DFT results

Crystal	Symmetry	Case	Method	Remark	Result
ordered Hg0.5Zn0.5S0.75Se0.25	P3m1	+2.4% biaxial strain in the (11-20) plane, other dimensions held	Stillinger-Weber (force field)	-	energy relative to the unstrained cell 13.55 meV/atom; mean in-plane stress, positive in tension 3.658 GPa
LiScSTe	Pmm2	-3% biaxial strain in the (001) plane, other dimensions held	revTPSS	-	energy relative to the unstrained cell 21.61 meV/atom; mean in-plane stress, positive in tension -5.081 GPa
AuCo2BiO4	C2/m	-2% biaxial strain in the (001) plane	DFT-PBEsol	doubtful	energy relative to the unstrained cell 9.081 meV/atom
Ag2ZnPbS4	I-42m	+2.4% biaxial strain in the (100) plane	SevenNet-l3i5 (machine-learned potential)	-	energy relative to the unstrained cell 3.267 meV/atom; mean in-plane stress, positive in tension 0.902 GPa